Simulation summary

In₂Rh₃Zr (Cmmm, #65)
functional: DFT-r2SCAN
bulk resistivity times mean free path along the axis where the product is largest: 75.9 ×10⁻¹⁶ Ω m²

Ni4AuGa (C2/m)
functional: DFT-r2SCAN
bulk resistivity times mean free path along the axis where the product is largest: 9.88 ×10⁻¹⁶ Ω m²
spin polarization of the current: 50 %

AgDyGe (P6̄2m, #189)
functional: DFT-r2SCAN
bulk resistivity times mean free path along the axis where the product is largest: 222 ×10⁻¹⁶ Ω m²

Cu₃Pt₁₃ (Amm2, #38)
functional: DFT-r2SCAN
bulk resistivity times mean free path along the axis where the product is largest: 8.63 ×10⁻¹⁶ Ω m²

Pb₂YbP₂ (R3̄m, #166)
functional: r²SCAN+rVV10
bulk resistivity times mean free path along the axis where the product is largest: 127 ×10⁻¹⁶ Ω m²

Ba3Ag2Si2 (C2/m)
functional: DFT-r2SCAN
bulk resistivity times mean free path along the axis where the product is largest: 97.0 ×10⁻¹⁶ Ω m²

Sc₇As₂Te₂ (Imm2, #44)
functional: DFT-r2SCAN
bulk resistivity times mean free path along the axis where the product is largest: 96.6 ×10⁻¹⁶ Ω m²

InPt₄MgSc₂ (P4/mmm, #123)
functional: DFT-r2SCAN
bulk resistivity times mean free path along the axis where the product is largest: 9.99 ×10⁻¹⁶ Ω m²

AuPt₃Ni₂ (P4/mmm, #123)
functional: DFT-r2SCAN
bulk resistivity times mean free path along the axis where the product is largest: 10.2 ×10⁻¹⁶ Ω m²
spin polarization of the current: 41 %

InCoLa₃ (P1, #1)
functional: DFT-r2SCAN
bulk resistivity times mean free path along the axis where the product is largest: 49.7 ×10⁻¹⁶ Ω m²

Fe₅Mn (Cm, #8)
functional: DFT-r2SCAN
bulk resistivity times mean free path along the axis where the product is largest: 12.7 ×10⁻¹⁶ Ω m²
spin polarization of the current: 72 %

SnRhCa (P6̄2m, #189)
functional: DFT-r2SCAN
bulk resistivity times mean free path along the axis where the product is largest: 29.2 ×10⁻¹⁶ Ω m²

CrWNb₂ (P4/mmm, #123)
functional: DFT-r2SCAN
bulk resistivity times mean free path along the axis where the product is largest: 12.9 ×10⁻¹⁶ Ω m²

LaCuP (P-6m2)
functional: DFT-r2SCAN
bulk resistivity times mean free path along the axis where the product is largest: 23.9 ×10⁻¹⁶ Ω m²
spin polarization of the current: 30 %

ZnNiYSi₂ (I4̄m2, #119)
functional: DFT-r2SCAN
bulk resistivity times mean free path along the axis where the product is largest: 21.4 ×10⁻¹⁶ Ω m²

Mo₄TaTi (Cmmm, #65)
functional: DFT-r2SCAN
bulk resistivity times mean free path along the axis where the product is largest: 14.4 ×10⁻¹⁶ Ω m²

Pd₂Y (Cmcm, #63)
functional: DFT-r2SCAN
bulk resistivity times mean free path along the axis where the product is largest: 20.1 ×10⁻¹⁶ Ω m²

Y6Rh2Au (Immm)
functional: DFT-r2SCAN
bulk resistivity times mean free path along the axis where the product is largest: 40.6 ×10⁻¹⁶ Ω m²
spin polarization of the current: -10 %

IrSc₃O (R3̄c, #167)
functional: DFT-r2SCAN
bulk resistivity times mean free path along the axis where the product is largest: 20.4 ×10⁻¹⁶ Ω m²
spin polarization of the current: 16 %

Hf3Zr2Pt3 (P63/mcm)
functional: DFT-r2SCAN
bulk resistivity times mean free path along the axis where the product is largest: 44.4 ×10⁻¹⁶ Ω m²

Zn₆Ag₆La (Immm, #71)
functional: DFT-r2SCAN
bulk resistivity times mean free path along the axis where the product is largest: 14.5 ×10⁻¹⁶ Ω m²

Cu₂C₃S₃ (P1̄, #2)
functional: DFT-r2SCAN
bulk resistivity times mean free path along the axis where the product is largest: 135 ×10⁻¹⁶ Ω m²

AlCuNi₂ (I4/mmm, #139)
functional: DFT-r2SCAN
bulk resistivity times mean free path along the axis where the product is largest: 14.2 ×10⁻¹⁶ Ω m²

Sc₂La (C2/m, #12)
functional: DFT-r2SCAN
bulk resistivity times mean free path along the axis where the product is largest: 31.6 ×10⁻¹⁶ Ω m²

WPdYb₂O₆ (C2/m, #12)
functional: r²SCAN+U
bulk resistivity times mean free path along the axis where the product is largest: 249 ×10⁻¹⁶ Ω m²
spin polarization of the current: -100 %

In₁₂Pt₇Ba₂ (P6̄, #174)
functional: DFT-r2SCAN
bulk resistivity times mean free path along the axis where the product is largest: 44.9 ×10⁻¹⁶ Ω m²

Hf3S4 (Cmmm)
functional: DFT-r2SCAN
bulk resistivity times mean free path along the axis where the product is largest: 15.7 ×10⁻¹⁶ Ω m²

AlAuLa (Pnma, #62)
functional: DFT-r2SCAN
bulk resistivity times mean free path along the axis where the product is largest: 21.5 ×10⁻¹⁶ Ω m²

SnTaZr (I4/mmm, #139)
functional: DFT-r2SCAN
bulk resistivity times mean free path along the axis where the product is largest: 20.7 ×10⁻¹⁶ Ω m²

BiZr4Te3 (Pmmn)
functional: r²SCAN+rVV10
bulk resistivity times mean free path along the axis where the product is largest: 48.4 ×10⁻¹⁶ Ω m²

In₂MgBaGe (Imm2, #44)
functional: DFT-r2SCAN
bulk resistivity times mean free path along the axis where the product is largest: 54.3 ×10⁻¹⁶ Ω m²

Bi₂Y₃Se (P3̄m1, #164)
functional: r²SCAN+rVV10
bulk resistivity times mean free path along the axis where the product is largest: 55.0 ×10⁻¹⁶ Ω m²